[r2SCAN] Ni3CrTe4 (space group P-43m): d ln M/d ln V = 1.24, B = 43.8 GPa
[r2SCAN] Ca2 In8 Ir1 (space group P4/mmm): average atomic basin volume of calcium from Bader analysis = 14.3 Å³, average atomic basin volume of iridium from Bader analysis = 25.3 Å³, average atomic basin volume of indium from Bader analysis = 26.5 Å³
[r2SCAN+U] Mn3 O16 P4 Sb1 (space group Pm): net magnetic moment μ = 0.0 μB/atom
[r2SCAN] Bi3 Hf4 (space group I-43d): V/N = 24 Å^3/atom
[r2SCAN] C1 Mn2 Si2 Y2 (space group C2/m): shear modulus = 67.8 GPa, Young's modulus of elasticity = 166 GPa, Poisson's ratio ν = 0.22, mass density = 5.13 g/cm3, B = 99.7 GPa, universal anisotropy factor AU = 0.87
[r2SCAN] N1 O2 Pa1 Sr1 (space group I4/mcm): average atomic basin volume of strontium from Bader analysis = 17.6 Å³, average atomic basin volume of protactinium from Bader analysis = 15.9 Å³, average atomic basin volume of oxygen from Bader analysis = 14.4 Å³, average atomic basin volume of nitrogen from Bader analysis = 17.5 Å³
[r2SCAN] C1 Mo2 Si1 Y1 (space group Cmcm): spectral reflectance R(λ) at 450 nm = 47 %, spectral reflectance R(λ) at 550 nm = 51 %, spectral reflectance R(λ) at 633 nm = 54 %, spectral reflectance R(λ) at 650 nm = 54 %
[r2SCAN] SrRh2B2 (space group Fddd): zz component of the Sr electric-field-gradient tensor in its principal axis system = 5.43 ×10²¹ V/m², η of the EFG at Sr = 0.48, unsigned quadrupole coupling constant (QCC) of Sr = 40.0 MHz, position of the highest-frequency peak in the strontium NQR spectrum = 6.55 MHz, zz component of the Rh electric-field-gradient tensor in its principal axis system = 9.55 ×10²¹ V/m², η of the EFG at Rh = 0.24
[r2SCAN] Ni1 Pb3 Y5 (space group P63/mcm): shortest Y–Ni distance = 2.75 angstrom, shortest Y–Pb distance = 3.18 angstrom
[r2SCAN] Ca3 Hf1 N6 Zr2 (space group C2/m): electron effective mass along a direction 2° from [10−1] = 0.32 m₀, me* perpendicular to that axis = 0.31 m₀
[r2SCAN] K1 S2 Zr1 (space group R-3m): bulk modulus K = 61 GPa
[HSE06] Rb2SiCl5F (space group I4mm): calculated minimum direct energy gap = 5.00 eV, calculated band gap with SOC = 4.99 eV